DFT results

RPBE//r²SCAN+rVV10 gives the removal of one surface atom as SiF4(g) on silicon (111), monolayer hydrogen-terminated (one H per top Si atom), after 7.8 H per nm² are replaced by fluorine (1.15 nm² surface cell) (remark: not checked against measurements; an upper bound) an E_removal (easiest site found, any ligands from the surface) of 3.88 eV.

r²SCAN+rVV10 predicts that the removal of one surface atom as AlCl(g) on bare Al(110) following chlorine adsorption, 8.9 × 10¹⁴ cm⁻² Cl added (0.90 nm² surface cell) (remark: not checked against measurements; a rebuilt layer, which a real surface needn't reach; an upper bound) has an E_removal (easiest site found, any ligands from the surface) of 2.29 eV.

RPBE//r²SCAN+rVV10 predicts that the removal of one surface atom as Cu(g) on initially bare Cu(110), after adsorbing 2.8 I per nm² (0.72 nm² cell) (remark: not checked against measurements; an upper bound) has an E_removal (easiest site found, any ligands from the surface) of 3.15 eV.

HSE06//r²SCAN+rVV10 predicts that the removal of one surface atom as HfF4(g) on restructured pre-fluorinated m-HfO₂(1̄11) carrying F, after O-to-F exchange of 2.3 O nm⁻² at 2 F per O removed (1.31 nm² surface cell) (remark: not checked against measurements; a rebuilt layer, which a real surface needn't reach; an upper bound) has an E_removal (easiest site found, any ligands from the surface) of 2.15 eV.

RPBE//r²SCAN+rVV10 predicts that the removal of one surface atom as SiBr4(g) on initially bare Si0.5Ge0.5(100), with buckled dimers (p(2×2)), after adsorbing 8.2 Br per nm² (1.23 nm² cell) (remark: not checked against measurements; a rebuilt layer, which a real surface needn't reach; an upper bound; one random arrangement of the alloy) has an E_removal (easiest site found, any ligands from the surface) of 0.30 eV.